DFT results

Task: estimate the r2SCAN meta-GGA result for TiTaSi (space group No. 189) (same cell size and shape as TaMoSi).
Answer: DOS within ~0.2 eV of E_F 0.756 states/eV per atom

Q: What does r2SCAN meta-GGA give for CuCs₂Cl₃Br (space group No. 107)?
A: The DOS within ~0.2 eV of E_F is 0.508 states/eV per atom.

Q: What does DFT (PBEsol) give for BiCoLa₂Ca (space group No. 74) ((001) biaxial strain, ε = +0.5%)?
A: The DOS within ~0.2 eV of E_F is 0.687 states/eV per atom, the strain energy E_s is 0.470 meV/atom and the average in-plane normal stress (+ tensile, − compressive) is 0.510 GPa.

Q: What does mBEEF give for HfNi (space group No. 221) (same cell size and shape as NiTi)?
A: The DOS within ~0.2 eV of E_F is 0.737 states/eV per atom, the mean Fermi speed is 5.833 10⁵ m/s and the highest spin magnetic moment among all atomic sites is 0.000 Bohr magnetons.

Q: What does OFR2 give for In₂RuZr₆ (space group No. 189)?
A: The DOS within ~0.2 eV of E_F is 1.137 states/eV per atom.

Task: estimate the DFT (PBEsol) result for Ag₂CoSc₃ (space group No. 123) ((001) biaxial strain, ε = +1.5%).
Answer: DOS within ~0.2 eV of E_F 0.856 states/eV per atom, spin polarisation near the Fermi level -1.10 %, highest spin magnetic moment among all atomic sites 0.698 Bohr magnetons, spin-orbit-induced magnetic anisotropy energy (positive for an easy axis) 0.012 meV/atom, uniaxial magnetocrystalline anisotropy constant K_u (positive for easy axis) 0.108 MJ/m³ and orbital part of the moment on the most strongly magnetic element 0.043 Bohr magnetons

Q: What does DFT (PBEsol) give for Fe4CoAl5 (space group P4/mmm)?
A: The DOS within ~0.2 eV of E_F is 0.930 states/eV per atom, the spin polarisation near the Fermi level is -66.67 %, the highest spin magnetic moment among all atomic sites is 0.735 Bohr magnetons, the spin-orbit-induced magnetic anisotropy energy (positive for an easy axis) is 0.003 meV/atom, the uniaxial magnetocrystalline anisotropy constant K_u (positive for easy axis) is 0.042 MJ/m³ and the orbital part of the moment on the most strongly magnetic element is 0.040 Bohr magnetons.

Q: What does DFT (PBEsol) give for CrO₃ (space group No. 221) (remark: not the ground state; doubtful)?
A: The DOS within ~0.2 eV of E_F is 0.988 states/eV per atom, the mean Fermi speed is 2.761 10⁵ m/s and the highest spin magnetic moment among all atomic sites is 2.372 Bohr magnetons.

Task: estimate the BEEF-vdW result for CuPtCo₅ (space group No. 107).
Answer: DOS within ~0.2 eV of E_F 1.006 states/eV per atom, spin polarisation near the Fermi level -68.46 % and highest spin magnetic moment among all atomic sites 1.705 Bohr magnetons

Task: estimate the DFT (PBEsol) result for MoRu4Co3 (space group Cmm2).
Answer: DOS within ~0.2 eV of E_F 1.140 states/eV per atom, spin polarisation near the Fermi level 4.32 % and highest spin magnetic moment among all atomic sites 0.588 Bohr magnetons

Q: What does DFT (PBEsol) give for NiPt₂Mn₃Fe₂ (space group No. 25) (+3% (001) biaxial strain, out-of-plane dimension fixed)?
A: The DOS within ~0.2 eV of E_F is 1.149 states/eV per atom, the spin polarisation near the Fermi level is 14.44 %, the highest spin magnetic moment among all atomic sites is 3.039 Bohr magnetons and the average in-plane normal stress (+ tensile, − compressive) is 10.34 GPa.

Q: What does revTPSS give for Hf₃ZrSi₃Ge (space group No. 6)?
A: The DOS within ~0.2 eV of E_F is 0.278 states/eV per atom.